Simulation summary

Compound  Space group  Method  Remark  ΔEf [eV/atom]
Mg3HfIr8  P3m1  DFT-HSE06  doubtful: it includes the strain energy of another functional's geometry  -0.5